DFT results

formula  symmetry  system  functional  frequency at which the normalised accumulated lattice thermal conductivity for 100 nm crystallites reaches 50% [cm-1]  frequency at which the normalised accumulated lattice thermal conductivity for 100 nm crystallites reaches 90% [cm-1]
Mg2O4Pd  Cmmm, #65  calculated at 600 K  r2SCAN  172  381
CuGeP3Si  Cm, #8  calculated at 600 K  r2SCAN  82  163
FeOSe  P21/c, #14  calculated at 300 K  r2SCAN  61  156
Ca2F8Si  C2/m, #12  calculated at 600 K  r2SCAN  87  317
Ba2NiS5Zr  Cmc21, #36  calculated at 300 K  r²SCAN+rVV10  51  111
CeCs2La2S6  C2/m, #12  calculated at 600 K  r²SCAN+rVV10  63  117
MgO3V  Cmcm, #63  calculated at 600 K  r²SCAN+U  102  527
B2HO9P2Rb  P21/c, #14  calculated at 600 K  r2SCAN  217  613